First-principles data

When the reaction N-HfCl2(NH2)* + NH3 → N-HfCl(NH2)2* + HCl (co-reactant's ligand exchange; following N-H* + HfCl4 → N-HfCl3* + HCl and then N-HfCl3* + NH3 → N-HfCl2(NH2)* + HCl; the grafted Hf is bonded to one N and three NH2 of the surface) on β-Si3N4(0001) with 6.0 NH2 and 6.0 NH per nm² (1.50 nm² cell) is calculated with RPBE//r²SCAN+rVV10 (remark: r2SCAN+rVV10 missed its lab check on barriers), the ΔE‡ (from an intermediate) is 1.10 eV, the TS energy vs. separated reactants is 0.85 eV, the E_b,rev referenced to the adsorbed products is 0.92 eV and the energetic span of the reaction path, desorption included (largest rise from any state to a later one) is 1.51 eV.
We ran harmonic transition-state theory on rev-vdW-DF2 on the surface step Mo(OH)F4* + H* → MoF4* + H2O* on the (110) face of molybdenum (remark: this method missed its lab check on barriers; a lower path, on which other bonds change too, may exist) and found that its log10 k_fwd (s⁻¹ per site, unit coverages) at 200 °C is -5.3, its log10 k_fwd (s⁻¹ per site, unit coverages) at 300 °C is -2.0 and its log10 k_fwd (s⁻¹ per site, unit coverages) at 400 °C is 0.3.
We ran r²SCAN+rVV10 on the reaction MoCl5 → MoCl5* (between the inhibitors) at a full inhibitor layer of acetylacetone (enol) (bound by Hacac → C5H7O2* + ½ H2; 2.7 per nm²) on clean Co(0001) surface (1.47 nm² supercell) (remark: not checked against measurements; other bonds change too; the inhibitors move aside, over an unknown barrier) and found that its ΔE, separated reactants → adsorbed products is -1.86 eV.
We ran LAK on r²SCAN geometries on an In atom (bonded to 6 O; 3.86 Å from the defect) at an O vacancy holding one H (charge +1; as H on metal; the missing O was bonded to 3 In; nearest metals In at 2.0 Å, In at 2.0 Å, In at 2.2 Å, Ga at 3.5 Å and Zn at 3.7 Å) in amorphous In-Ga-Zn-O (In:Ga:Zn = 3:1:2) (remark: such values missed their lab check, which had only other elements; a learned potential made the glass; the sign means little, as η is near 1) and found that its quadrupole coupling constant C_Q of ¹¹⁵In is -167 MHz.
We ran DFT (r2SCAN) on S_Al at the NiAl(110)//Ru(0001) CSL interface (substitutional Al site, distance to interface 0.6 Å, area per solute atom 0.93 nm², surface unit cell ratio 8:15, rotation angle 30°, Ru strain -0.2% and -2.2%) (remark: not checked against measurements; an idealized interface, with no sites tried inside the Ru) and found that its ΔE_seg from a substitutional site in bulk NiAl (negative = attractive) is -0.86 eV.
When the reaction Si-C + NH3 → Si-NH2 + H-C of one molecule with one Si-C bond in hydrogenated amorphous silicon-carbon alloy (a-SiC:H) with 42 at.% H (model composition Si40C44H60) (at one 1.91 Å bond picked for a low transition state and for a low product, with the attacked Si bonded to 1 H and 3 C, and the leaving C to 1 H and 3 Si at angles of 101°, 103° and 131° to the bond) is calculated with r²SCAN on r²SCAN+rVV10 geometries (remark: the same calculation in r2SCAN+rVV10 missed its lab check on reaction energies; the glass is a bond-switching model), the energy of the product minus that of the free molecule plus the empty glass is -0.91 eV.
When interstitial Cu in MoSi2 [I4/mmm] is calculated with DFT (r2SCAN) (remark: not checked against measurements; may not be converged with the cell's size), the solution energy of Cu relative to bulk Cu is 3.09 eV.
When an O interstitial neighboring H at an interstitial site (O_i–H_i) in indium gallium zinc oxide (InGaZnO4) [No. 10] (ordered-cation model, N↑ − N↓ equivalent to 1 μB at q = 0 and 0 μB at q = -1) is calculated with hybrid DFT (HSE06) (remark: one charge is never the lowest (negative U); such energies were too low in their lab check), the vertical photoionization energy for electron emission from charge state -1 is 2.63 eV and the vertical luminescence energy for valence-band hole capture, initial defect charge -1 is 0.39 eV.
When the aqueous cleavage of the Si-C bond of Si(OH)3-C≡CH (a cluster model of a low-k film, as made or after a plasma) by HF2⁻ (1 M etchant, 3 more waters treated explicitly, associative channel) is calculated with r²SCAN-D4/SMD//B3LYP-D4 (remark: this method missed its lab check), the ΔG of the product complex vs. separated reactants (25 °C) is -67.1 kJ/mol.
We ran r²SCAN+rVV10 on N_O at the 180° (11-20) DW in R3c-LiNbO3 (Y-wall, charge state -1, defect site (0.875, 0.25, 0.625) in rhombohedral coordinates of the non-polar reference structure, 82 Å² wall area per defect) (remark: not checked against measurements; uncorrected for its images' field, which can attract the wall) and found that its barrier to the wall stepping through the defect in the more favorable direction is 0.193 eV, its energy barrier for the domain wall to step through the defect in the harder direction is 0.198 eV, its overall migration barrier of the domain wall past the defect in the easier direction is 0.295 eV and its maximum cumulative energy rise as the domain wall passes the defect, harder direction is 0.296 eV.
We ran ωB97M-V//ωB97X-D3(BJ) on the Ti(OH)2 + F⁺ dissociation channel of isolated TiF(OH)2⁺ (remark: not checked against measurements) and found that its reaction energy for dissociation at 0 K is 15.71 eV.
When the Ne–Lu pair (neutral atoms, isolated) (head-on approach along the lowest potential curve found, at the stated c.m. energy) is calculated with scalar-relativistic LDA (remark: not checked against measurements), the minimum internuclear distance at a collision energy of 1000 eV is 0.504 Å and the minimum internuclear distance at a collision energy of 3000 eV is 0.346 Å.
When the reaction Ga (adatom) + Ge (top layer) → Ga (top layer) + Ge (adatom) (an adatom's exchange into the top layer) on clean germanium (001) surface with a 2×1 reconstruction (2.56 nm² surface cell) is calculated with transition-state theory on HSE06-D3(BJ)//r²SCAN+rVV10 (remark: not checked against measurements), the log10(k/s⁻¹) at 300 °C is 4.7, the log10(k/s⁻¹) at 400 °C is 5.9 and the log10(k/s⁻¹) at 500 °C is 6.8.
When P substituting for Hf (PHf) in baddeleyite-type hafnium dioxide (q = -1, P relaxed off-site, no electron–phonon scattering, defect density 1e20 cm⁻³) is calculated with HSE06 (partly with r²SCAN force constants) + T-matrix and Boltzmann transport (remark: the same calculation in r2SCAN missed its lab check on dopants that give free carriers; the defect's scattering is probably a little low; the host's anharmonic force constants fit less well than usual), the average inverse relaxation time for phonon-defect scattering at 1.5 THz is 3.2 ns⁻¹, the average inverse relaxation time for phonon-defect scattering at 2 THz is 11 ns⁻¹, the average inverse relaxation time for phonon-defect scattering at 3 THz is 48 ns⁻¹, the average inverse relaxation time for phonon-defect scattering at 4 THz is 79 ns⁻¹, the average inverse relaxation time for phonon-defect scattering at 6 THz is 92 ns⁻¹ and the average inverse relaxation time for phonon-defect scattering at 8 THz is 120 ns⁻¹.
We ran ωB97M-V//ωB97X-D3(BJ) on gaseous W(CO)4(NH3) (name: amminetetracarbonyltungsten) and found that its ΔE for cation relaxation from the neutral equilibrium structure is -0.25 eV and its anion relaxation energy (E_relaxed − E_neutral geometry) is -0.21 eV.
We ran rev-vdW-DF2 on PO(ads) → O(ads) + P(ads) on γ-TiAl(110) (Al-terminated) (remark: not checked against measurements) and found that its energy of reaction with all species adsorbed separately is -1.97 eV.
When the reaction Ru* + 2 HCl(g) + 3 CO(g) → RuCl2(CO)3(g) + H2(g) at the added Ru atom (originally bonded to 3 Ru) on adatom-bearing Ru(0001) (1.57 nm² surface cell) is calculated with r²SCAN+rVV10 (remark: not checked against measurements), the overall energy of reaction per atom etched is -4.16 eV.
When an O atom (neighbours Zn at 1.91 Å (which has 3 O), Zn at 1.96 Å (4 O), Zn at 1.98 Å (4 O), Zn at 2.02 Å (4 O); 2.9 Å from the defect) at an O vacancy (charge +2; the missing O was bonded to 1 In, 1 Ga and 1 Zn; nearest metals In at 2.2 Å, Zn at 2.3 Å, Ga at 2.8 Å, Zn at 3.1 Å and Zn at 3.4 Å) in amorphous In-Ga-Zn-O (In:Ga:Zn = 1:1:4) is calculated with LAK ΔSCF on r²SCAN geometries (remark: not checked against measurements; a learned potential made the glass; without the cell's charged background, about 0.2 eV higher per unit of positive charge), the ΔBE(O 1s) relative to the O mean in the defect-free film is 0.88 eV.
We ran ωB97M-V/SMD//B3LYP-D4 on the second transition state in the aqueous cleavage of the Si-O bond of C6H18O3Si3 (SMILES C[Si]1(C)O[Si](C)(C)[O:2][Si:1](C)(C)O1, between its mapped atoms) by OH⁻ (3 further explicit waters, etchant at 1 mol/L, associative path; at this point: Si-O breaks) and found that its Wiberg bond order between the central Si and the leaving O is 0.28, its IAO net charge q(Si) of the central atom is 1.66 e and its IAO charge q(O) of the leaving atom is -1.00 e.
When CH3CHC(a) → CH2CHC(a) + H(a) on the Ni(111) facet is calculated with harmonic transition-state theory on RPBE//rev-vdW-DF2, the log10(k_f/s⁻¹) at 200 °C is 2.7, the log10(k_f/s⁻¹) at 300 °C is 4.5, the log10(k_f/s⁻¹) at 400 °C is 5.7 and the lg(k_rev/s⁻¹) at 300 °C, site-normalised, unit coverages is 7.8.
We ran DFT (LDA) on monoclinic (P21/c) HfO2 with La on 3.12% of the cation sites, Al on 3.12% of the cation sites and compensating vacancies on 1.56% of the O sites (stress-free, one quasi-random Hf30LaAlO63 cell) and found that its direction-averaged clamped-strain static permittivity is 18.0, its minimum principal value of the static relative permittivity tensor at fixed strain is 15.1, its middle eigenvalue of the static dielectric tensor at fixed strain is 19.0 and its largest principal static dielectric constant at fixed strain is 20.0.
When a vacuum-separated ZrO2 (111) slab containing 5 cation layers and constructed from the monoclinic structure (space group P21/c) (5 H2O(ads) per side per cell, cell area 49 Å²) is calculated with r²SCAN on r²SCAN+rVV10 geometries (remark: not checked against measurements), the total energy referenced to the bulk monoclinic (P21/c) crystal and isolated H2O molecules at T = 0 K is -135.0 meV per cation.
We ran harmonic transition-state theory on RPBE//rev-vdW-DF2 on the reaction SiClI2* → SiClI* + I* on Si/Ti-terminated C54-TiSi2(131) (axes a < b < c) and found that its log10(k_f/s⁻¹) at 200 °C is 12.0, its log10(k_f/s⁻¹) at 300 °C is 12.1, its log10(k_f/s⁻¹) at 400 °C is 12.1 and its lg(k_rev/s⁻¹) at 300 °C, site-normalised, unit coverages is 2.6.
When an additional aluminum atom in the amorphous TaN matrix (relaxed from the largest voids, site-averaged) is calculated with DFT (r2SCAN) (remark: this method missed its lab check; a learned potential made the glass; some hops end in hardly any well; some hops don't start from their lowest state; single hops understate the barrier to diffusion), the smallest single-jump activation barrier is 1.31 eV and the E_sol(TS) of the lowest-barrier hop, ref. bulk Al is 1.87 eV.